DFT-HSE06 run on Sn3InAg2 (space group Fmm2) finished: ΔHf = 0.04 eV/atom